Formula & Symmetry & System & Method & Remark & Vertical emission energy if radiative (electron capture at charge 0) [eV] & Vertical photoionization energy (electron release from charge -1) [eV] \\
\hline
HfZrO4 & Pc & Y on Zr's site next to a vacancy of O, on the O site with 1 Hf + 2 Zr neighbours at a mean 2.11 Å, net spin 1 μB at charge 0 and 0 μB at charge -1, in a metastable form at charge -1 & hybrid DFT (HSE06) & the pair isn't bound at some charges; such energies were too low in their lab check & 0.32 & 2.09 \\